{"formula": "ordered Hf0.5Zr0.5O2", "sg": "No. 7", "case": "pair made of a Mg substitutional on Hf and an Y substitutional on Hf, polar orthorhombic phase, Hf and Zr in alternate (001) planes, charge 0, spin 1/2, about C1 symmetry, nucleus: Hf with 8 O at 2.04 to 2.63 Å, 2.63 Å from the atom with the most spin", "xc": "HSE06", "remark": "a lower, rearranged state exists; the isotropic part lacks core polarization", "hafnium-177 hyperfine interaction tensor eigenvalue closest to zero [MHz]": -9.50, "hafnium-177 hyperfine interaction tensor eigenvalue with the middle absolute value [MHz]": -10.3, "¹⁷⁷Hf principal hyperfine coupling constant (largest in magnitude) [MHz]": -11.3}
{"formula": "non-crystalline Ga-Zn oxide of metal composition Ga:Zn = 1:5", "case": "Zn atom (bonded to 4 O; 3.51 Å from the defect) at interstitial H (charge +1; as a hydroxyl; nearest metals Zn at 2.4 Å, Zn at 2.4 Å, Zn at 2.5 Å, Zn at 2.6 Å and Zn at 2.8 Å)", "xc": "r2SCAN", "remark": "such values missed their lab check; a learned potential made the glass; includes a lasting rearrangement of the glass", "⁶⁷Zn quadrupole coupling C_Q (eQV_zz/h) [MHz]": -22.6, "electric field gradient asymmetry parameter": 0.17}
{"formula": "gaseous Fe(CO)3(NMe3)", "case": "name: tricarbonyl(trimethylamine)iron", "xc": "binary-encounter-Bethe (BEB) theory on G0W0 levels//ωB97X-D3(BJ)", "remark": "not checked against measurements", "Maxwellian-averaged ionization rate coefficient at an electron temperature of 2 eV [m³/s]": 1.1e-15, "Maxwellian-averaged ionization rate coefficient at an electron temperature of 3 eV [m³/s]": 6e-15, "Maxwellian-averaged ionization rate coefficient at an electron temperature of 5 eV [m³/s]": 3.2e-14, "Maxwellian-averaged ionization rate coefficient at an electron temperature of 10 eV [m³/s]": 1.6e-13}
{"formula": "tetragonal (P42/nmc) phase of Hf0.5Zr0.5O2 doped with Ga on 12.5% of cation sites, with 3.12% of the O sites vacant for charge compensation", "case": "clamped to the polar phase's (001) plane at 0% biaxial strain, in its own lowest orientation, one quasi-random Hf14Zr14Ga4O62 cell", "xc": "r²SCAN+rVV10", "remark": "this method missed its lab check; the tetragonal cell is distorted, and is tetragonal only on average", "film energy relative to the polar orthorhombic phase (Pca2_1) film [meV per formula unit]": -20.8}
{"formula": "α-cristobalite SiO2(101) surface with a single-silanol density of 4.9 nm⁻²", "case": "reaction O-Ge(OMe)3* + Sb(SiMe3)3 → O-Ge(OMe)2(Sb(SiMe3)2)* + SiMe3(OMe) (ligand swap with a co-reactant; following O-H* + Ge(OMe)4 → O-Ge(OMe)3* + MeOH; the grafted Ge is bonded to one O of the surface), 1.63 nm² cell", "xc": "HSE06-D3(BJ)//r²SCAN+rVV10", "remark": "not checked against measurements", "E_ads of the unreacted molecule (negative = bound) [eV]": -0.91, "E_rxn (separated products vs. separated reactants) [eV]": -1.41, "reaction energy ΔE, separated reactants → separated products, at the most favorable site found [eV]": -1.57, "pre-desorption reaction energy, from separated reactants to adsorbed products [eV]": -1.85, "ΔE_des of the gaseous product [eV]": 0.44}
{"formula": "4H-silicon carbide", "case": "pair made of a Mg substitutional on Si and a P substitutional on Si, 4H polytype, charge +1, spin 1, on the quasi-cubic site of Si and the quasi-cubic site of Si, about C1 symmetry, nucleus: C with 3 Si at 1.85 to 1.87 Å and 1 Mg at 2.14 Å, 3.5 Å from the atom with the most spin", "xc": "r²SCAN on HSE06 geometries", "spin density integrated over the atom's Voronoi cell [electrons]": 0.434}
{"formula": "the reaction Rh(acac)3* → Rh(CH3C(O)CHC(CH2)O)(acac)2* + H* on Rh(211) precovered with 5.6 O per nm²", "case": "1.78 nm² cell, acac: acetylacetonate", "xc": "optB88-vdW//rev-vdW-DF2", "remark": "the same calculation in rev-vdW-DF2 missed its lab check on clean surfaces' barriers; any barrier to entering the layer is left out", "transition-state energy referenced to the vapour-phase reactant [eV]": -1.19}
{"formula": "aluminum nitride (AlN)", "case": "pair made of a Sc substitutional on Al and a N interstitial, charge +1, Cs symmetry, local vibrational mode: the only one, mainly a stretch of N-N", "xc": "r2SCAN", "ω_harm [1/cm]": 1590, "ν̃_harm (¹⁴N → ¹⁵N at the defect's N) [1/cm]": 1561, "harmonic vibrational wavenumber after ¹⁴N → ¹⁵N isotopic substitution of one N atom 1.26 Å from the defect's N [1/cm]": 1566}
{"formula": "the aqueous oxidation of the Si-P bond of SiH2(OH)-PH2 (a cluster model of phosphorus-doped silicon) by H2O2 with F⁻", "case": "3 further explicit waters, etchant at 1 mol/L, its parts already together, multistep oxidation", "xc": "ωB97M-V/SMD//B3LYP-D4", "remark": "this method missed its lab check", "Δ‡G at 25 °C (greatest increase from the reactants or any preceding local minimum) [kJ/mol]": 81.3, "common logarithm of the transition-state theory (TST) rate per bond per second with 1 molar pre-associated etchant at 25 °C": -1.5}
{"formula": "second intermediate state on the reaction path for Si–O bond rupture by H3PO4 in water-solvated Si(OH)F2-OSiH3 (cluster model for SiO2)", "case": "no further explicit waters, etchant at 1 mol/L, associative path; at this point: adduct", "xc": "B3LYP-D4/C-PCM", "Si(central)–O(leaving) bond length [Å]": 1.921}
{"formula": "Zn at the Σ5 (001) twist grain boundary in fcc Ir", "case": "substituting on the most open Ir site, one solute atom per 0.74 nm²", "xc": "r2SCAN", "remark": "this method missed its lab check", "E_seg relative to a substitutional site in bulk Ir (negative if bound) [eV]": -0.33}
{"formula": "dimolybdenum carbide (Mo2C)", "sg": "No. 60", "case": "N_i diffusion, at rest N takes a site of C and pushes that atom out, in the fastest direction, along [001], under 1 bar each of NH3 and H2, as if the solution stayed dilute and no compound formed", "xc": "RPBE + harmonic transition-state theory on rescaled r²SCAN geometries and vibrations", "remark": "not checked against measurements; the lowest interstitial has a host atom off its site, which may take a high barrier to reach; in the undisturbed crystal it would dissolve less, bind to vacancies more strongly and perhaps move faster; one saddle of the network is mostly a move of host atoms, with an assumed prefactor; reaching this path from the most stable site may cost more", "log10 permeability in atoms/(m·s) at 100 °C": -18.1, "log10 permeability in atoms/(m·s) at 400 °C": 0.5, "log10 permeability in atoms/(m·s) at 800 °C": 9.3}
{"formula": "H-occupied O vacancy in amorphous In-Ti oxide with In:Ti = 5:1", "case": "mean over sites", "xc": "DD-PBE0 + transition-state theory with r²SCAN prefactors", "remark": "a learned potential made the glass; not checked against measurements; in r2SCAN it would probably ionise first at some sites", "log10 k_hop(100 °C) in s⁻¹, minimum-Ea H migration between metal cations, defect charge +1": -5.4, "log10 k_hop(250 °C) in s⁻¹, minimum-Ea H migration between metal cations, defect charge +1": -0.1, "log10 k_hop(400 °C) in s⁻¹, minimum-Ea H migration between metal cations, defect charge +1": 2.9}
{"formula": "NH2/NH-terminated β-Si3N4(10-10) with 4.5 NH2 nm⁻² and 4.5 NH nm⁻²", "case": "Si atom (bonded to 4 Cl, and to 2 N of the surface) of intact adsorbed SiCl4, coverage 0.76 per nm²", "xc": "r²SCAN+rVV10", "smallest bonded Si–Cl distance [Å]": 2.14, "length of the longest silicon–chlorine bond [Å]": 2.27, "shortest Si–N_surf bond distance [Å]": 1.93, "maximum Si–N bond distance to the substrate [Å]": 1.95, "height z (z = 0 at the top heavy atom of the adsorbate-free surface) [Å]": 1.3}
{"formula": "amorphous In-Ga-Zn oxide (In:Ga:Zn = 2:1:1)", "case": "O atom (neighbours Ga at 1.87 Å (which has 5 O), In at 2.08 Å (4 O), In at 2.21 Å (5 O); 1.61 Å from the defect) at an O vacancy (charge +2; the missing O was bonded to 2 In, 1 Ga and 1 Zn; nearest metals In at 2.1 Å, Ga at 2.4 Å, In at 2.7 Å, Zn at 2.7 Å and In at 3.5 Å), 1 eV broadening, energy scale calibrated to ZnO's measured peak", "xc": "LAK with a full core hole on r²SCAN geometries", "remark": "such values missed their lab check; a learned potential made the glass", "oxygen K-edge XAS onset (0.25 Mb cross-section threshold) [eV]": 531.68, "E_centroid (O K-edge XAS, 528–548 eV) [eV]": 538.53, "location of the 1st of 3 maxima in the O K-edge absorption cross-section [eV]": 533.6, "position of the 2nd of 3 oxygen K-edge absorption peaks [eV]": 537.4, "energy of the 3rd of 3 absorption maxima at the oxygen K edge [eV]": 544.2}
{"formula": "Si DB backed by three O atoms near the Si(001)/SiO2 interface", "case": "3.1 Å into the amorphous SiO2 from interface 1, total charge 0, reaction: Si-F + H2O → Si-OH + HF", "xc": "r2SCAN", "remark": "one path at one site in one model; not checked against measurements", "activation barrier in the forward direction [eV]": 1.46, "reverse energy barrier [eV]": 1.04, "ΔE_rxn [eV]": 0.42}
{"formula": "gallium antimonide (GaSb)", "sg": "No. 216", "case": "Sb primary knock-on atom (PKA), bonded to 4 Ga, 144-atom cell at 0 K, kicked about 3° off [111], 68° from pointing at a bonded neighbour, on a line that passes 2.3 Å from the Ga atom 4.5 Å ahead, one trajectory after a recoil of 11.9 eV", "xc": "r²SCAN molecular dynamics", "PKA displacement at t = 7.8 fs [Å]": 0.34, "PKA displacement at t = 10.44 fs [Å]": 0.45, "PKA displacement at t = 15.8 fs [Å]": 0.67, "PKA displacement at t = 24.12 fs [Å]": 1.01, "PKA displacement at t = 35.7 fs [Å]": 1.45, "PKA displacement at t = 51.2 fs [Å]": 2.01}
{"formula": "amorphous In-Ga oxide (In:Ga = 1:2)", "case": "O atom (bonded to 1 In and 2 Ga at 1.86 to 2.32 Å), defect-free, quenched sample 6", "xc": "HSE06 on r²SCAN geometries", "remark": "such values missed their lab check; a learned potential made the glass", "¹⁷O NMR quadrupolar coupling parameter C_Q [MHz]": -4.81}
{"formula": "W atom dissolved interstitially in amorphous Si3N4", "case": "charge 0, mean over cells' lowest sites", "xc": "DD-PBE0 on r²SCAN geometries", "remark": "not checked against measurements; a learned potential made the glass; the guest binds to a flaw of the glass in some cells; the glass settled further in some cells", "E_sol vs. isolated W atom [eV]": -4.53}
{"formula": "non-crystalline In-Zn oxide of metal composition In:Zn = 5:1", "case": "O atom (bonded to 3 In; 3.42 Å from the defect) at an O vacancy holding two H (charge 0; as two H on metals; the missing O was bonded to 3 In; nearest metals In at 1.8 Å, In at 2.2 Å, In at 2.3 Å, In at 3.1 Å and In at 3.3 Å)", "xc": "LAK on r²SCAN geometries", "remark": "such values missed their lab check; a learned potential made the glass; includes a lasting rearrangement of the glass", "¹⁷O NMR quadrupolar coupling parameter C_Q [MHz]": 4.58}
{"formula": "Si(111), with one H on each top Si atom, then modified (added HF: 1.7 per nm²)", "case": "recoil ejection of H from the surface, kick along the outward normal to the H atom, which has 1 H-Si bond to the surface and is outermost, 1.15 nm² cell at 0 K", "xc": "HSE06 on r²SCAN geometries", "remark": "the same calculation in r2SCAN missed its lab check on differences between elements' cohesive energies", "energy required to fully detach neutral H without re-optimisation of any atomic positions [eV]": 3.87}
{"formula": "bare anatase TiO2(101)", "case": "ordered monolayer of the carboxylic acid C13H23F3O2 (R-COOH → RCOO* + H*, R = 12,12,12-trifluorododecyl, H* on a surface anion), 3.45 molecules per nm², 2 per cell", "xc": "optB88-vdW on rev-vdW-DF2 geometries", "remark": "this kind of calculation missed its lab check; such changes were mostly too negative", "ΔΦ (vacuum level shift, no band bending) [eV]": -0.35}
{"formula": "non-crystalline Ga-Zn oxide of metal composition Ga:Zn = 1:2", "case": "O atom (bonded to 1 Ga and 2 Zn; 2.76 Å from the defect) at an O vacancy holding two H (charge +2; as one H on metal and a hydroxyl; the missing O was bonded to 1 Ga and 3 Zn; nearest metals Ga at 1.7 Å, Zn at 2.1 Å, Zn at 2.3 Å, Zn at 2.9 Å and Ga at 3.4 Å)", "xc": "r2SCAN", "remark": "such values missed their lab check; a learned potential made the glass", "¹⁷O NMR quadrupolar coupling parameter C_Q [MHz]": 3.33, "electric field gradient asymmetry parameter": 0.40}
{"formula": "Si(OEt)4 adsorbed on GaN(0001), with OH on three in four of the top Ga atoms and H2O on the rest", "case": "coverage 0.95 per nm², intact", "xc": "HSE06-D3//r²SCAN+rVV10", "remark": "not checked against measurements; the slab has an unscreened polarization field; the surface is metastable, as it has a lower form", "adsorption energy (negative if bound) [eV]": -1.03}